When Sr<sub>2</sub>MnFeO<sub>6</sub> (P4/mmm) (+0.75% biaxial strain in the (001) plane) is calculated with PBEsol (remark: doubtful), the average DOS within approximately ±0.2 eV of the Fermi level is 0.257 states/eV per atom and the spin polarization P close to the Fermi level is 31.08 %.
We ran PW91 on CaCu5-type LaNi<sub>5</sub> (P6/mmm) (-0.8% biaxial strain in the (0001) plane) and found that its average DOS within approximately ±0.2 eV of the Fermi level is 0.930 states/eV per atom, its spin polarization P close to the Fermi level is -33.93 % and its maximum local spin moment is 0.333 μ_B.
When TiSnAs<sub>2</sub>Se<sub>2</sub> (Imm2) (on the lattice of TiSnAs2Te2) is calculated with r2SCAN+rVV10, the average DOS within approximately ±0.2 eV of the Fermi level is 0.738 states/eV per atom.
When ReIrCu<sub>2</sub>N<sub>6</sub> (R-3) (at 12 GPa) is calculated with PBEsol, the average DOS within approximately ±0.2 eV of the Fermi level is 0.560 states/eV per atom.